Simulation summary

| Formula | Space group | Case | Functional | Remark | Principal ¹³C hyperfine coupling constant of smallest magnitude [MHz] | ¹³C hyperfine tensor eigenvalue with the second-largest absolute value [MHz] | Largest-magnitude principal value of the ¹³C hyperfine tensor [MHz] | Core polarisation term of the ¹³C isotropic HFCC [MHz] |
|---|---|---|---|---|---|---|---|---|
| carbon | #227 | pair made of a substitutional aluminum atom and a substitutional oxygen atom, charge -2, spin 1/2, about C1 symmetry, nucleus: C with 1 O at 1.29 Å and 3 C at 1.50 to 1.53 Å, 3.0 Å from the atom with the most spin | hybrid DFT (HSE06) | - | 22.2 | 22.6 | 35.8 | -3.33 |
| zinc-blende silicon carbide | - | platinum substituting for silicon, 3C polytype, charge 0, spin 1, about Cs symmetry, nucleus: C with 3 Si at 1.84 to 1.88 Å and 1 Pt at 2.05 Å, 2.05 Å from the atom with the most spin | hybrid DFT (HSE06) | the ground state is unsure | 0.65 | 5.29 | 28.8 | -11.3 |